Simulation summary

Calculations on CaAu4Zn2 (#139) with r2SCAN yield a bulk modulus of 106 GPa. With r2SCAN, we obtain for Li3Bi3Si2O10 (#7) a theoretical E_gap of 3.8 eV. Calculations on Pd5Se4 (#14) with r2SCAN yield a formation energy from the elements of -0.3 eV/atom. With r2SCAN, we obtain for Ti3Al7 (#12) a theoretical E_gap of 0.0 eV. Calculations on Ga2SnTe(211) (#122) with r2SCAN+rVV10 yield a specific surface energy of 0.6 J m⁻². With r2SCAN, we obtain for the O interstitial (O_i) in Ti3NbC (#12) an O binding energy (one added atom) of 5.96 eV, a V(host + one O atom) − V(host) of 1.4 Å^3 and an O-induced change in net cell magnetic moment (one atom added) of 0.00 Bohr magnetons. With PBEsol, we obtain for Mg3RhSn(010) (#63) a specific surface energy of 1.0 J m⁻². Calculations on the (100) surface of Sm3Ga5O12 (Ia-3d) with r2SCAN (remark: may be polar) yield a specific surface energy of 1.6 J m⁻².